Task: estimate the r²SCAN+rVV10 result for sodium silver hafnium telluride (NaAgHfTe3) (P2_1/m).
Answer: average Bader volume per Na atom 10.4 Å3, average Bader volume per Ag atom 20.6 Å3, average Bader volume per Hf atom 15.0 Å3 and average Bader volume per Te atom 40.2 Å3

Q: What does r²SCAN+U+rVV10 give for plutonium titanium bromide (PuTiBr6) (C2/m)?
A: The electron effective mass is 4.10 m_e.

Task: estimate the r²SCAN+rVV10 result for strontium calcium lanthanum sulfide (SrCaLa2S4) (P2/m).
Answer: shortest Ca–S distance 2.88 Å, shortest La–S distance 2.92 Å and shortest Sr–S distance 2.94 Å

Task: estimate the DFT-HSE06 result for potassium manganese uranium telluride (K2MnUTe4) (P2/m).
Answer: theoretical band gap Eg 1.2 eV